First-principles data

a-InGaZnO4, O atom (bonded to 1 In and 3 Zn; 3.25 Å from the defect) at interstitial H (charge -1; as H on metal; nearest metals Ga at 1.7 Å, Zn at 1.7 Å, Zn at 2.8 Å, Ga at 3.1 Å and Zn at 3.2 Å) by r2SCAN (remark: such values missed their lab check; a learned potential made the glass; usually not the lowest form at this charge) -> ¹⁷O quadrupole coupling constant (C_Q) 2.73 MHz, quadrupole asymmetry parameter η 0.60